monoclinic Cu4 Sc1 Si4 Y3 (C2/m) by r2SCAN => calculated band gap 0.00 eV
trigonal Ag1 In1 S2 (P3m1) by HSE06 => calculated band gap 1.71 eV; vs lab value: Ag1 In1 S2 (chalcopyrite, I-42d): band gap = 1.9 eV (298 K, low-temperature form)
hexagonal Li1 Te2 V1 (P6$_{3}$/mmc) by PBEsol => calculated band gap 0.39 eV
TaCr7 (I4/mmm) by HSE03 => calculated band gap 0.00 eV